Relaxed structures from a DFT study of O on P's site at the In core of the perfect 60° dislocation in InP (F-43m)

They can include metastable forms and reference structures, such as a clean host or a free molecule. Learned potentials proposed many of the starting structures, and made any amorphous part.

The defect in the dipole's cell (In288OP287, charge -1), relaxed in r2SCAN:
576
Lattice="19.6787 -20.5315 -0.9592 23.5939 20.5315 0.4259 0 0 16.707" pbc="T T T"
P 23.982 -3.829 -0.075
In 19.066 -2.975 -0.069
In 26.41 -2.966 -0.098
P 16.724 -3.883 0.041
P 21.736 -7.246 0.12
P 29.121 -7.156 0.126
In 24.144 -6.388 0.081
P 31.696 -3.606 0.11
P 21.507 -17.528 0.215
In 23.966 -16.65 0.206
P 24.138 -14.081 0.224
In 26.585 -13.242 0.226
P 26.655 -10.652 0.188
In 21.788 -9.807 0.198
In 29.089 -9.774 0.206
In 16.918 -6.421 0.209
In 31.565 -6.232 0.198
P 11.423 -0.638 0.241
In 16.783 -16.684 0.275
P 16.943 -14.129 0.34
In 19.338 -13.239 0.264
P 19.387 -10.682 0.261
In 14.628 -9.851 0.402
P 14.563 -7.321 0.412
In 34.279 -2.907 0.429
P 12.251 -10.714 0.541
In 12.07 -3.091 0.454
In 9.835 -6.627 0.644
P 42.123 -0.455 0.586
In 37.495 0.415 0.608
P 35.077 -0.447 0.691
P 7.419 -7.344 0.768
P 9.811 -4.137 0.803
P 37.985 2.944 0.778
In 5.363 -2.933 0.936
In 35.855 7.301 0.899
In 33.424 4.098 0.963
P 33.435 6.598 1.013
P 6.036 -0.444 1.146
In 1.303 0.469 1.11
P 31.059 3.26 1.088
In 28.687 7.307 1.148
In 31.024 10.668 1.105
In 8.569 0.383 1.168
P 9.208 2.899 1.195
P 28.632 9.844 1.199
In 11.792 3.608 1.276
P 11.772 6.256 1.253
P 26.305 6.464 1.315
In 14.19 7.207 1.318
P 14.214 9.82 1.257
P 21.488 9.818 1.346
In 16.65 10.671 1.325
In 23.883 10.707 1.318
P 16.736 13.252 1.328
In 26.353 14.155 1.303
In 31.532 0.794 1.378
P 16.854 2.953 1.442
In 26.436 3.929 1.385
P 19.114 6.39 1.383
In 21.517 7.257 1.375
P 23.955 13.262 1.353
In 19.179 14.095 1.371
P 19.411 16.657 1.441
P 26.55 16.704 1.4
In 21.862 17.554 1.443
P 14.923 -0.559 1.469
P 29.32 -0.396 1.464
P 24.107 2.973 1.469
In 19.261 3.825 1.474
In 17.263 0.402 1.632
P 22.167 -0.456 1.716
In 24.531 0.44 1.704
P 20.307 -3.844 2.036
In 22.694 -2.981 1.986
In 30.151 -2.854 2.031
P 27.709 -3.781 2.051
In 15.511 -3.007 2.111
P 25.395 -7.23 2.185
In 20.505 -6.396 2.202
In 27.821 -6.359 2.198
In 20.342 -16.657 2.309
P 20.521 -14.097 2.347
In 22.938 -13.225 2.314
P 23 -10.658 2.289
P 30.281 -10.714 2.31
In 25.423 -9.804 2.27
P 18.125 -7.276 2.296
P 32.754 -7.176 2.315
P 17.924 -17.567 2.354
In 15.795 -13.246 2.441
In 18.195 -9.824 2.355
P 15.813 -10.704 2.477
In 13.371 -6.484 2.514
In 35.223 -6.398 2.462
P 13.231 -3.962 2.523
P 35.429 -3.828 2.533
In 11.055 -9.915 2.646
In 37.927 -2.993 2.581
P 11.025 -7.406 2.717
P 38.567 -0.486 2.714
In 41.008 0.434 2.692
In 33.942 0.621 2.746
In 6.296 -6.448 2.875
In 8.784 -3.181 2.921
In 36.904 3.893 2.875
P 6.382 -3.911 3.004
P 34.517 3.114 3.005
P 37.004 6.427 2.968
In 32.251 7.376 3.122
P 2.438 -0.422 3.196
In 4.908 0.466 3.228
In 29.915 4.04 3.199
P 32.222 9.889 3.188
P 9.525 -0.735 3.289
P 5.471 2.998 3.252
In 7.983 3.801 3.278
P 8.102 6.388 3.279
P 29.863 6.556 3.259
In 10.567 7.195 3.326
In 13.015 10.74 3.334
In 27.46 10.713 3.301
In 13.557 0.255 3.431
P 13.134 2.839 3.388
P 27.642 3.011 3.447
P 15.45 6.367 3.425
In 25.114 7.297 3.412
P 17.866 9.808 3.42
P 25.072 9.845 3.397
In 20.284 10.67 3.436
P 27.492 13.255 3.373
In 22.784 14.125 3.448
In 15.551 3.78 3.499
In 22.898 3.845 3.545
P 22.737 6.401 3.463
In 17.873 7.233 3.462
P 20.371 13.235 3.458
P 23.013 16.68 3.525
In 25.435 17.593 3.501
In 28.16 0.498 3.623
P 20.518 2.968 3.578
P 18.552 -0.458 3.76
P 25.817 -0.452 3.797
In 20.926 0.424 3.774
P 23.955 -3.836 4.107
In 19.07 -2.975 4.105
In 26.368 -2.974 4.104
P 16.727 -3.881 4.216
P 31.578 -3.544 4.237
P 21.728 -7.25 4.299
P 29.103 -7.18 4.307
In 24.135 -6.398 4.261
P 21.506 -17.529 4.392
In 16.786 -16.685 4.45
In 23.965 -16.654 4.384
P 24.135 -14.086 4.402
In 26.583 -13.251 4.405
In 19.34 -13.241 4.442
P 19.386 -10.683 4.44
P 26.649 -10.664 4.366
In 21.785 -9.811 4.376
In 29.085 -9.793 4.388
In 16.92 -6.42 4.385
In 31.528 -6.202 4.356
P 11.422 -0.634 4.42
P 16.945 -14.129 4.519
In 14.629 -9.853 4.577
P 14.564 -7.322 4.588
In 12.072 -3.086 4.634
In 34.202 -2.881 4.582
P 12.252 -10.719 4.717
In 9.837 -6.621 4.824
P 42.136 -0.46 4.774
P 34.931 -0.39 4.846
In 37.416 0.433 4.783
P 37.982 2.95 4.95
P 7.42 -7.332 4.95
P 9.813 -4.132 4.983
In 5.364 -2.936 5.112
In 33.449 4.05 5.116
In 35.857 7.294 5.07
P 33.442 6.561 5.186
P 6.03 -0.445 5.324
In 8.565 0.382 5.345
In 1.311 0.47 5.291
P 31.082 3.208 5.282
In 31.023 10.683 5.293
P 9.205 2.898 5.372
P 11.769 6.257 5.428
In 28.66 7.359 5.355
P 14.213 9.821 5.438
P 28.623 9.882 5.391
In 11.789 3.608 5.453
In 26.46 3.862 5.543
P 26.315 6.415 5.485
In 14.187 7.207 5.497
In 21.519 7.254 5.547
P 21.492 9.817 5.521
In 16.65 10.667 5.505
In 23.887 10.708 5.488
P 16.74 13.247 5.514
P 23.957 13.263 5.527
In 26.358 14.146 5.477
P 14.928 -0.56 5.644
P 16.858 2.95 5.616
P 24.112 2.96 5.642
In 19.264 3.823 5.646
P 19.116 6.388 5.557
In 19.182 14.094 5.551
P 19.416 16.654 5.625
P 26.552 16.699 5.575
In 21.866 17.552 5.625
In 17.271 0.399 5.806
P 22.197 -0.457 5.887
P 29.303 -0.404 5.871
In 24.572 0.43 5.862
P 20.299 -3.846 6.216
P 27.695 -3.792 6.234
In 22.683 -2.985 6.172
In 31.403 0.873 6.192
In 15.515 -3.008 6.288
In 30.137 -2.869 6.271
In 25.419 -9.812 6.448
P 25.386 -7.237 6.365
In 20.501 -6.398 6.382
In 27.809 -6.368 6.377
P 17.92 -17.569 6.531
In 20.339 -16.659 6.486
P 20.518 -14.1 6.527
In 22.936 -13.229 6.491
P 22.996 -10.663 6.467
P 30.28 -10.718 6.491
In 18.194 -9.823 6.533
P 18.122 -7.275 6.474
P 32.733 -7.147 6.476
In 15.8 -13.241 6.619
In 35.209 -6.384 6.629
P 15.813 -10.701 6.655
In 13.373 -6.485 6.691
P 13.235 -3.964 6.699
P 35.392 -3.809 6.679
In 37.907 -2.991 6.749
In 11.057 -9.918 6.823
P 11.027 -7.408 6.894
P 38.532 -0.478 6.869
In 40.986 0.434 6.857
In 34.017 0.669 7.016
In 6.296 -6.446 7.059
In 8.783 -3.181 7.1
In 36.937 3.909 7.057
P 37.01 6.438 7.146
P 6.381 -3.91 7.183
P 34.546 3.151 7.193
In 32.263 7.362 7.293
P 2.431 -0.422 7.382
In 4.904 0.465 7.41
P 5.467 2.996 7.432
In 29.913 4.063 7.379
P 29.863 6.57 7.437
P 32.226 9.878 7.363
P 9.524 -0.736 7.465
In 7.981 3.798 7.457
P 8.101 6.385 7.459
In 10.568 7.192 7.506
In 27.454 10.721 7.498
In 13.007 10.757 7.504
In 13.557 0.253 7.604
P 13.133 2.838 7.562
P 27.646 3.009 7.648
P 15.452 6.362 7.597
P 22.737 6.397 7.635
In 17.874 7.231 7.636
In 25.113 7.292 7.565
P 17.868 9.807 7.597
P 25.07 9.841 7.566
In 20.286 10.67 7.609
P 20.374 13.235 7.635
P 27.491 13.261 7.557
In 22.787 14.125 7.624
In 15.551 3.776 7.671
In 22.898 3.84 7.716
P 23.017 16.68 7.705
In 25.437 17.592 7.676
P 20.518 2.964 7.75
P 18.561 -0.458 7.934
In 20.939 0.423 7.942
P 25.775 -0.468 8.007
In 28.101 0.495 7.998
P 23.948 -3.842 8.289
In 19.071 -2.975 8.289
In 26.362 -2.986 8.293
In 24.13 -6.402 8.444
P 16.728 -3.882 8.396
P 31.572 -3.541 8.444
P 26.647 -10.665 8.545
P 21.723 -7.253 8.478
P 29.099 -7.181 8.486
In 31.524 -6.204 8.545
P 21.496 -17.532 8.573
In 16.792 -16.685 8.632
In 23.958 -16.657 8.562
P 24.132 -14.088 8.58
In 26.58 -13.253 8.583
In 19.338 -13.242 8.622
P 19.382 -10.685 8.619
In 21.782 -9.814 8.555
In 29.083 -9.794 8.568
In 16.92 -6.422 8.565
P 11.423 -0.637 8.593
P 16.943 -14.13 8.699
In 14.627 -9.856 8.756
P 14.564 -7.324 8.767
In 12.071 -3.09 8.809
In 34.206 -2.9 8.766
P 12.25 -10.724 8.895
In 9.836 -6.626 9.002
P 42.091 -0.449 8.959
In 37.452 0.426 8.98
P 7.421 -7.342 9.128
P 34.991 -0.429 9.054
P 37.991 2.948 9.134
P 9.812 -4.136 9.159
In 5.364 -2.933 9.29
In 33.436 4.044 9.307
In 35.853 7.288 9.251
P 33.438 6.555 9.367
P 6.037 -0.444 9.499
In 8.57 0.384 9.522
In 1.283 0.468 9.471
P 9.207 2.9 9.549
P 31.071 3.19 9.453
In 31.026 10.67 9.472
In 11.792 3.608 9.629
P 11.771 6.256 9.607
In 28.67 7.334 9.554
P 14.216 9.819 9.599
P 28.627 9.864 9.576
In 26.435 3.917 9.702
P 19.114 6.386 9.731
P 26.301 6.454 9.656
In 14.189 7.206 9.667
In 21.517 7.252 9.717
P 21.49 9.814 9.695
In 16.65 10.676 9.677
In 23.885 10.703 9.659
P 16.735 13.259 9.68
P 23.958 13.258 9.701
In 19.179 14.101 9.723
In 26.354 14.154 9.656
P 14.923 -0.564 9.816
P 16.854 2.949 9.79
P 24.105 2.968 9.819
In 19.26 3.82 9.817
P 19.406 16.664 9.793
P 26.552 16.703 9.752
In 21.858 17.556 9.797
In 17.264 0.397 9.973
P 22.181 -0.456 10.073
In 24.549 0.439 10.062
P 29.252 -0.381 10.249
P 20.307 -3.845 10.399
P 27.696 -3.789 10.419
In 22.694 -2.981 10.362
In 31.39 0.864 10.413
P 25.387 -7.234 10.545
In 15.51 -3.012 10.465
In 30.135 -2.864 10.494
P 22.996 -10.662 10.645
In 25.418 -9.808 10.625
P 32.752 -7.181 10.634
In 20.504 -6.397 10.564
In 27.811 -6.365 10.557
P 17.908 -17.573 10.72
In 20.331 -16.662 10.668
P 20.516 -14.102 10.705
In 22.934 -13.229 10.669
P 30.281 -10.717 10.671
In 18.192 -9.826 10.713
P 18.124 -7.277 10.654
In 15.792 -13.246 10.8
P 15.809 -10.706 10.834
In 35.215 -6.383 10.808
In 13.37 -6.49 10.869
P 13.231 -3.968 10.876
P 35.405 -3.805 10.864
In 37.909 -2.987 10.927
In 11.055 -9.927 11.002
P 11.024 -7.417 11.072
P 38.479 -0.467 11.109
In 40.949 0.433 11.062
In 6.295 -6.444 11.231
In 34.007 0.64 11.181
In 36.93 3.9 11.239
In 8.783 -3.18 11.275
P 37.001 6.428 11.327
P 6.381 -3.909 11.359
P 34.547 3.12 11.361
P 2.438 -0.423 11.545
In 32.262 7.348 11.481
P 32.226 9.865 11.544
P 9.526 -0.736 11.642
In 4.908 0.466 11.581
P 5.469 2.997 11.607
In 7.982 3.8 11.633
In 29.961 4.003 11.618
P 8.101 6.387 11.637
P 29.877 6.524 11.63
P 13.135 2.838 11.739
In 10.567 7.193 11.683
In 25.099 7.306 11.747
P 25.065 9.852 11.743
In 13.016 10.736 11.671
In 27.451 10.728 11.668
P 27.489 13.266 11.732
In 13.559 0.253 11.781
P 27.61 3.135 11.818
In 15.552 3.778 11.848
P 15.452 6.365 11.773
P 22.727 6.403 11.811
In 17.874 7.231 11.81
P 17.867 9.807 11.768
In 20.286 10.668 11.783
P 20.373 13.232 11.805
In 22.786 14.12 11.796
P 20.507 2.968 11.925
In 22.885 3.848 11.891
P 23.015 16.676 11.873
In 25.435 17.591 11.852
P 18.533 -0.467 12.106
In 20.9 0.424 12.109
P 25.755 -0.443 12.209
In 28.001 0.676 12.303
P 23.987 -3.818 12.474
In 19.062 -2.982 12.463
In 26.412 -2.945 12.496
In 24.148 -6.38 12.628
P 16.72 -3.892 12.572
P 31.637 -3.64 12.572
P 21.506 -17.529 12.746
In 23.964 -16.652 12.738
P 26.649 -10.658 12.721
In 21.788 -9.806 12.734
In 29.082 -9.784 12.747
P 21.739 -7.243 12.657
P 29.106 -7.172 12.663
In 16.909 -6.433 12.741
In 31.546 -6.253 12.701
In 16.769 -16.692 12.818
P 24.136 -14.083 12.757
In 19.335 -13.243 12.8
In 26.582 -13.246 12.761
P 19.388 -10.684 12.796
P 11.424 -0.636 12.77
P 16.939 -14.135 12.877
In 14.606 -9.879 12.934
P 14.553 -7.344 12.943
In 34.202 -2.876 12.939
In 12.071 -3.089 12.986
P 12.229 -10.768 13.071
P 42.135 -0.465 13.111
In 9.836 -6.623 13.177
In 37.312 0.427 13.213
P 7.42 -7.335 13.302
P 9.812 -4.134 13.335
P 37.96 2.935 13.325
P 34.788 -0.366 13.352
In 35.807 7.234 13.431
In 5.362 -2.933 13.466
In 33.366 3.9 13.482
P 33.397 6.441 13.539
In 1.31 0.469 13.637
P 31.075 2.799 13.588
In 31.023 10.68 13.642
P 6.034 -0.444 13.675
In 8.568 0.383 13.698
P 9.208 2.899 13.725
In 28.664 7.354 13.712
P 28.624 9.879 13.744
In 11.792 3.607 13.806
P 11.772 6.255 13.783
P 26.289 6.487 13.84
In 14.19 7.206 13.846
P 14.215 9.819 13.78
In 23.883 10.706 13.842
In 26.352 14.153 13.834
In 26.409 3.955 13.906
P 19.113 6.389 13.91
In 21.516 7.255 13.9
P 21.488 9.817 13.873
In 16.651 10.668 13.852
P 16.74 13.248 13.853
P 23.955 13.261 13.88
In 19.183 14.093 13.896
P 26.55 16.704 13.93
P 14.922 -0.563 13.997
P 16.854 2.951 13.969
P 24.086 2.982 13.996
In 19.26 3.823 13.999
P 19.415 16.652 13.963
In 21.865 17.546 13.971
P 22.113 -0.471 14.239
In 17.263 0.399 14.157
In 24.455 0.443 14.213
O 28.805 0.385 14.242
In 22.684 -2.987 14.527
In 30.948 0.204 14.468
P 20.299 -3.851 14.571
P 27.874 -3.62 14.585
In 15.509 -3.012 14.641
In 30.435 -2.674 14.641
P 25.449 -7.174 14.719
In 20.498 -6.402 14.736
In 27.88 -6.239 14.727
In 20.344 -16.652 14.84
In 22.946 -13.21 14.845
P 30.284 -10.717 14.844
P 23.02 -10.638 14.82
In 25.445 -9.762 14.801
P 18.119 -7.283 14.828
P 32.752 -7.176 14.827
P 17.925 -17.568 14.887
P 20.528 -14.091 14.88
In 18.186 -9.831 14.886
In 15.777 -13.257 14.972
P 15.804 -10.714 15.009
In 13.368 -6.492 15.043
In 35.221 -6.391 14.977
P 35.416 -3.821 15.022
P 13.23 -3.97 15.052
In 37.919 -3.001 15.098
In 11.049 -9.931 15.171
P 11.022 -7.42 15.245
P 38.565 -0.493 15.209
In 41.005 0.433 15.198
In 6.294 -6.444 15.408
In 36.876 3.873 15.422
P 6.38 -3.908 15.535
In 8.782 -3.18 15.452
P 36.985 6.409 15.505
In 33.694 0.654 15.571
P 34.48 3.098 15.582
In 29.975 3.933 15.626
In 32.245 7.339 15.626
P 2.438 -0.422 15.725
P 29.874 6.472 15.742
P 32.22 9.858 15.706
P 9.525 -0.735 15.818
In 4.909 0.466 15.76
P 5.471 2.998 15.783
In 7.984 3.8 15.809
P 8.103 6.387 15.811
In 27.453 10.725 15.847
P 13.135 2.838 15.917
In 10.569 7.194 15.859
In 25.1 7.312 15.941
P 17.866 9.807 15.948
P 25.065 9.857 15.928
In 13.017 10.742 15.857
P 27.489 13.264 15.91
In 13.558 0.254 15.96
P 27.612 3.132 15.994
In 15.552 3.778 16.028
P 15.452 6.365 15.953
P 22.729 6.406 15.995
In 17.874 7.232 15.991
In 20.285 10.669 15.964
P 20.37 13.234 15.986
In 22.784 14.121 15.978
In 25.435 17.593 16.03
In 27.902 0.62 16.135
P 20.509 2.971 16.109
In 22.887 3.851 16.079
P 23.015 16.676 16.055
P 18.538 -0.46 16.292
P 25.678 -0.48 16.316
In 20.907 0.429 16.306
